Computed values

wurtzite gallium nitride (P63mc), vacancy-P pair (V_N–P_N), net spin 1 μB at charge +2 and 0 μB at charge +1 by r2SCAN + one-dimensional multiphonon theory with HSE06 coupling (remark: one charge is never the lowest (negative U); one charge would lose its carrier to a band; such values missed their lab check badly, and real capture can be far faster) => hole capture cross section by direct multiphonon emission at room temperature for the defect in charge state +1 2.2e-21 cm²
beta-Si3N4 (P63/m), Mg on Si's site next to Ti on Si's site, net spin 0 μB at charge -2 and 1 μB at charge -3 by DD-r2SCAN + one-dimensional multiphonon theory with HSE06 coupling (remark: the pair isn't bound at some charges; the repulsion is overstated; such values missed their lab check badly, and real capture can be far faster) => σ_n(T = 300 K) for direct multiphonon capture of an electron at a defect of charge -2 3.8e-21 cm²
tetragonal rutile tin dioxide, Re-on-Sn substitution, net spin 1 μB at charge +2 and 2 μB at charge +1 by HISS + one-dimensional multiphonon theory with HSE06 coupling (remark: other routes probably dominate; such values missed their lab check badly, and real capture can be far faster) => σ_n(T = 300 K) for direct multiphonon capture of an electron at a defect of charge +2 6.9e-22 cm²
4H-silicon carbide (P63mc), Ti-Be pair (Ti_Si–Be_Si), on the hexagonal site of Si and the quasi-cubic site of Si, net spin 2 μB at charge 0 and 1 μB at charge -1 by DD-r2SCAN + one-dimensional multiphonon theory with HSE06 coupling (remark: the spin is unsure; the carrier changes its orbital on the way; from an extrapolated curve; near or past the s-wave limit, so it only shows fast capture; such values missed their lab check badly, and real capture can be far faster) => hole capture cross section by direct multiphonon emission at room temperature for the defect in charge state -1 3.2e-13 cm²